Computed values

optB88-vdW//rev-vdW-DF2 predicts that the dissociation of adsorbed CH$_{2}$CHCH into adsorbed CH$_{2}$CHC and H on the Co/Si-terminated CoSi(100) surface (remark: not checked against measurements) has a reaction energy relative to isolated adsorbed species, without coadsorbate interactions of 0.46 eV.
r2SCAN gives Al-terminated θ-CuAl2(110) under a thin melt-quenched Ta layer (layer of 26 atoms per nm², mean of 2 samples, cut with its top layer 1.35 Å above the next (Al) layer, termination variant 1, 163 Å² surface cell) (remark: not checked against measurements; a learned potential made the layer; so thin a layer can crystallize, which makes the result depend on the cell) a k∥-conserving fraction of electron reflection of 0.26 and an interband reflection fraction for electrons of 0.52.